Computed values

1. InSr3Ba6 in P21/m: DFT (r2SCAN) electrons per atom (filled shells, Ba 5p) 6.0, band centre from the Fermi level (filled shells, Ba 5p) -14.67 eV, electrons per atom (filled shells, In 5s) 1.8, band centre from the Fermi level (filled shells, In 5s) -4.96 eV, electrons per atom (filled shells, In 5p) 3.3, band centre from the Fermi level (filled shells, In 5p) -0.83 eV
2. BiSn2Ga2 in P4/mbm: r2SCAN+rVV10 electrons per atom (filled shells, Ga 4s) 1.5, band centre from the Fermi level (filled shells, Ga 4s) -5.08 eV, electrons per atom (filled shells, Ga 4p) 1.7, band centre from the Fermi level (filled shells, Ga 4p) -4.20 eV, electrons per atom (filled shells, Sn 5s) 1.5, band centre from the Fermi level (filled shells, Sn 5s) -6.72 eV